formula & symmetry & system & functional & result \\
\hline
cubic Mo$_{3}$Si & Pm-3n & one P atom captured by the Mo monovacancy, P coordination: 6 Mo + 3 Si & DFT-r2SCAN & vibrational energy ħω of P in the fixed host (lowest of three modes) 11 meV; vibrational energy ħω of P in the fixed host (middle of three modes) 34 meV; vibrational energy ħω of P in the fixed host (highest of three modes) 55 meV \\
NbAl3 & I4/mmm & P migration by the interstitial mechanism, at the highest saddle for diffusion in three dimensions, P next to 4 Al and 2 Nb, host Al displaced off the lattice sites & DFT-r2SCAN & vibrational energy ħω of P in the fixed host (lower of two modes across the path) 39 meV; vibrational energy ħω of P in the fixed host (higher of two modes across the path) 58 meV \\